Formula	System	Functional	Remark	Energy of the heaped or upright form less the flat-lying form [eV]
cluster of 2 Sn atoms on TiN(111) where the next N layer is replaced in full by NH	adsorbed without reacting with the surface	DFT-PBEsol	the same calculation in r2SCAN+rVV10 missed its lab check; an idealized termination	0.98
3-atom molybdenum nucleus on the clean α-Al₂O₃(0001) surface	adsorbed without reacting with the surface	DFT-PBEsol	the same calculation in r2SCAN+rVV10 missed its lab check; the flat form isn't level	0.26
a 4-atom Zn cluster on bare AlN(10-10)	unreacted with the surface	r2SCAN+rVV10	this method missed its lab check	0.45
W6 cluster adsorbed on monolayer MoTe₂	adsorbed without reacting with the surface	rev-vdW-DF2	the same calculation in r2SCAN+rVV10 missed its lab check; rests on an intact structure that is metastable against reacting with the surface	-2.59
Ti cluster with 6 atoms on Cu(111)	adsorbed without reacting with the surface	DFT-PBEsol	the same calculation in r2SCAN+rVV10 missed its lab check; a larger cell may hold a lower, longer shape; its magnetic state differs between methods	0.43
Ta_5 cluster on the clean TaC(100) surface	adsorbed without reacting with the surface	RPBE	the same calculation in r2SCAN+rVV10 missed its lab check	-0.12
Pt2 cluster adsorbed on monolayer WSe₂	adsorbed without reacting with the surface	DFT-PBEsol	the same calculation in r2SCAN+rVV10 missed its lab check; the flat form isn't level	0.33
graphene-supported Pd_5 cluster	adsorbed without reacting with the surface	DFT-PBEsol	the same calculation in r2SCAN+rVV10 missed its lab check	-1.13
a 5-atom Sb cluster on bare tetragonal W2N(001), of the β-Mo2N type	unreacted with the surface	DFT-PBEsol	the same calculation in r2SCAN+rVV10 missed its lab check; the surface is metastable, as it has a lower form	4.02
Au cluster with 4 atoms on Ru(0001)	adsorbed without reacting with the surface	DFT-PBEsol	the same calculation in r2SCAN+rVV10 missed its lab check; a larger cell may hold a lower, longer shape	0.67
a 5-atom Co cluster on bare MgO(100)	unreacted with the surface	r2SCAN+rVV10	this method missed its lab check; the flat form isn't level	-1.26
Rh5 cluster adsorbed on monolayer MoSe₂	adsorbed without reacting with the surface	rev-vdW-DF2	the same calculation in r2SCAN+rVV10 missed its lab check; the flat form isn't level	-0.76